First-principles data

At the HSE06 on r2SCAN geometries level, an In atom (bonded to 5 O at 2.02 to 2.40 Å) in amorphous InGaZnO4 (defect-free, quenched sample 8) (remark: such values missed their lab check, which had only other elements; a learned potential made the glass) shows a ¹¹⁵In nuclear quadrupole coupling constant (C_Q) of 325 MHz.
According to hybrid DFT (HSE06), an O vacancy with 2 Al in place of Zr and Hf beside it near the interface of orthorhombic Hf0.5Zr0.5O2(100) on amorphous SiO2 (0.7 Å into the orthorhombic Hf0.5Zr0.5O2 from interface 1) (remark: one site in one model; a metastable level; includes a wider rearrangement of the stack; this method missed its lab check) has an E(-1/-2) − Ev, orthorhombic Hf0.5Zr0.5O2 of 4.78 eV.
According to ωB97M-V//ωB97X-D3(BJ), the gas-phase reaction RuCl2Br⁻ → RuCl2 + Br⁻ (remark: not checked against measurements) has a fragmentation energy at 0 K of 2.36 eV.
According to harmonic transition-state theory on r2SCAN+rVV10//rev-vdW-DF2, the reaction acac* + HI* → Hacac* + I* on Ru(0001) (Hacac: acetylacetone (enol), acac: acetylacetonate) (remark: the same calculation in rev-vdW-DF2 missed its lab check on barriers) has a log10 kb (s⁻¹ per site, unit coverages) at 300 °C of -2.4.